Simulation summary

Task: estimate the the learned potential PET-OMat (on structures that it relaxed and DFT didn't) result for Na4Mn3O8 (F222) (ion: Na, by: vacancy).
Answer: Na vacancy migration barrier from a machine-learned potential 1.15 eV

Task: estimate the the learned potential PET-OMat (on structures that it relaxed and DFT didn't) result for Na3CoO4 (P-1) (ion: Na, by: vacancy).
Answer: Na vacancy migration barrier from a machine-learned potential 0.59 eV and ML-potential V_Na diffusion barrier E_mig for transport in all three directions 0.94 eV